Computed values

Calculations on the reaction Si-Si + H2O → Si-OH + H-Si of one molecule with one Si-Si bond in hydrogenated amorphous silicon carbide (SiC:H) with 42% H (modelled as Si40C44H60) (at one 2.39 Å bond picked for a low transition state, with the attacked Si bonded to 2 C and 2 Si, and the leaving Si to 1 H, 2 C and 1 Si at angles of 98°, 116° and 116° to the bond) with PBE0-D3(BJ) on r2SCAN+rVV10 geometries (remark: barely checked against measurements; the glass is a bond-switching model; probably about 0.2 eV too low, to judge by coupled cluster on molecules) yield a transition-state energy relative to the gas-phase molecule and pristine glass of 1.48 eV and an energy barrier relative to the most stable pre-reaction complex at the bond of 1.66 eV. Calculations on the reaction of H$_{3}$PO$_{4}$ with Si(NH$_{2}$)$_{3}$–NHCH$_{3}$ (model compound for SiCN) that cleaves the Si–N linkage in aqueous solution (3 additional explicit H₂O, etchant at 1 mol L⁻¹, associative reaction path) with PBE0-D3(BJ)/SMD//B3LYP-D4 (remark: this method missed its lab check; the change with temperature is unreliable; probably overstates the barrier, as another protonated group would leave first; ωB97M-V's Si-N barriers are far below those from measured etch rates) yield a common logarithm of the transition-state theory (TST) rate per bond per second in 1 molar etchant at 80 °C of 5.6 and a common logarithm of the transition-state theory (TST) rate per bond per second in 1 molar etchant at 160 °C of 7.1. Calculations on the reactant complex of the gas-phase oxidative addition Ru(chd)(CO)2 + H2O → RuH(chd)(OH)(CO)2 (singlet; chd: 1,3-cyclohexadiene) with PW6B95-D3(BJ)//ωB97X-D3(BJ) (remark: not checked against measurements) yield a ΔH_298 with respect to the isolated reactants of -43.7 kJ/mol. Calculations on amorphous InGaZnO_x (In/Ga/Zn molar ratio 1/1/2) (defect-free, melt-quenched sample 1) with r2SCAN ΔSCF (remark: such values missed their lab check; a learned potential made the glass) yield a change in mean BE(O 1s) − mean BE(In 3d) vs. crystalline In$_{2}$O$_{3}$ of 0.13 eV, a shift of the average ΔBE (O 1s − Ga 2p) from its value in crystalline β-Ga$_{2}$O$_{3}$ of -0.20 eV and a change in mean BE(O 1s) − mean BE(Zn 2p) vs. crystalline ZnO of -0.35 eV.